Calculated properties

1. nickel cobalt oxide NiCo3O6 in P2/m, No. 10: r²SCAN calculated density 6.11 g/cm3, formation energy ΔE_cp relative to the most competing phases 120 meV/atom, energy of cohesion 4.73 eV/atom, density of states at the Fermi level 0.57 per eV per atom
2. GeAs4Te7 in P-3m1, No. 164: r2SCAN+D4 calculated density 6.26 g/cm3, formation energy ΔE_cp relative to the most competing phases 27 meV/atom
3. ordered Mg0.5Hg0.5Se in P-4m2, No. 115: r2SCAN+rVV10 calculated density 5.79 g/cm3, formation energy ΔE_cp relative to the most competing phases 37 meV/atom, energy of cohesion 2.82 eV/atom
4. Ti-Mo-Cu compound Ti2MoCu in P4/mmm, No. 123: r²SCAN calculated density 7.00 g/cm3, formation energy ΔE_cp relative to the most competing phases 7 meV/atom, density of states at the Fermi level 0.92 per eV per atom
5. Nb-Pt compound NbPt5 in Cmmm, No. 65: r²SCAN calculated density 19.00 g/cm3, formation energy ΔE_cp relative to the most competing phases 15 meV/atom, energy of cohesion 6.33 eV/atom, density of states at the Fermi level 0.75 per eV per atom
6. hexagonal YSi2: r²SCAN calculated density 4.20 g/cm3, formation energy ΔE_cp relative to the most competing phases 96 meV/atom, energy of cohesion 5.03 eV/atom, density of states at the Fermi level 0.61 per eV per atom [observed: density = 4.265 g/cm³ (hexagonal, X-ray)]
7. YbAgS2 in I41/amd: r²SCAN calculated density 6.81 g/cm3, formation energy ΔE_cp relative to the most competing phases -24 meV/atom, energy of cohesion 4.08 eV/atom, density of states at the Fermi level 0.89 per eV per atom
8. ScSe in P63/mmc: r²SCAN calculated density 4.98 g/cm3, formation energy ΔE_cp relative to the most competing phases 26 meV/atom, energy of cohesion 5.09 eV/atom, density of states at the Fermi level 0.58 per eV per atom
9. Ta-Ga compound TaGa in Cmcm, No. 63: r²SCAN calculated density 12.87 g/cm3, formation energy ΔE_cp relative to the most competing phases 52 meV/atom, energy of cohesion 5.67 eV/atom, density of states at the Fermi level 0.21 per eV per atom
10. BaGe2O5 in C2/c, No. 15: r²SCAN calculated density 4.51 g/cm3, formation energy ΔE_cp relative to the most competing phases 39 meV/atom, energy of cohesion 5.23 eV/atom
11. Cu2BeSiTe4 in I-42m, No. 121: r2SCAN+rVV10 calculated density 5.65 g/cm3, formation energy ΔE_cp relative to the most competing phases 33 meV/atom, energy of cohesion 3.54 eV/atom
12. Zn2TeO5 in P21, No. 4: r²SCAN calculated density 6.12 g/cm3, formation energy ΔE_cp relative to the most competing phases 71 meV/atom, energy of cohesion 3.75 eV/atom
13. CuTaO3F in P-1, No. 2: r2SCAN+U calculated density 7.48 g/cm3, formation energy ΔE_cp relative to the most competing phases 55 meV/atom
14. lanthanum yttrium selenide LaY3Se4 in P63/mmc, No. 194: r2SCAN+rVV10 calculated density 6.04 g/cm3, formation energy ΔE_cp relative to the most competing phases 8 meV/atom, energy of cohesion 5.59 eV/atom, density of states at the Fermi level 0.49 per eV per atom
15. copper zinc indium sulfide CuZn3InS5 in P1, No. 1: r²SCAN calculated density 4.39 g/cm3, formation energy ΔE_cp relative to the most competing phases 11 meV/atom, energy of cohesion 3.37 eV/atom
16. ZnHPO4·H2O in P-1, No. 2: r2SCAN+rVV10 calculated density 3.17 g/cm3, formation energy ΔE_cp relative to the most competing phases 25 meV/atom, energy of cohesion 4.34 eV/atom
17. ScCuSi in P-62m: r²SCAN calculated density 4.90 g/cm3, formation energy ΔE_cp relative to the most competing phases -46 meV/atom, energy of cohesion 4.89 eV/atom, density of states at the Fermi level 0.16 per eV per atom [observed: density = 4.85 g/cm³ (Fe2P type, X-ray density, X-ray powder diffraction)]
18. Sc2MoO6 in P321: r²SCAN calculated density 4.47 g/cm3, formation energy ΔE_cp relative to the most competing phases 34 meV/atom, energy of cohesion 6.49 eV/atom
19. calcium sulfide CaS in F-43m, No. 216: r²SCAN calculated density 1.93 g/cm3, formation energy ΔE_cp relative to the most competing phases 319 meV/atom, energy of cohesion 4.66 eV/atom [observed: CaS (Fm-3m): cohesive energy = 222 kcal/mol; CaS (cubic, Fm-3m): density = 2.59 g/cm³ (298 K)]
20. Sr2ZnAl in Amm2: r2SCAN+rVV10 calculated density 3.48 g/cm3, formation energy ΔE_cp relative to the most competing phases 34 meV/atom, energy of cohesion 2.52 eV/atom, density of states at the Fermi level 0.73 per eV per atom
21. In-Bi compound InBi in Fm-3m, No. 225: r2SCAN+rVV10 calculated density 8.94 g/cm3, formation energy ΔE_cp relative to the most competing phases 60 meV/atom, energy of cohesion 2.58 eV/atom, density of states at the Fermi level 0.61 per eV per atom
22. lanthanum scandium nickel silicide LaScNi2Si2 in P-3m1, No. 164: r²SCAN calculated density 5.63 g/cm3, formation energy ΔE_cp relative to the most competing phases -4 meV/atom, density of states at the Fermi level 0.41 per eV per atom
23. Tb2SbO2 in I4/mmm, No. 139: r²SCAN calculated density 7.92 g/cm3, formation energy ΔE_cp relative to the most competing phases -42 meV/atom, density of states at the Fermi level 0.13 per eV per atom
24. barium sulfide BaS3 in P-421m, No. 113: r²SCAN calculated density 3.85 g/cm3, formation energy ΔE_cp relative to the most competing phases -28 meV/atom, energy of cohesion 4.01 eV/atom [observed: density = 3.94 g/cm³]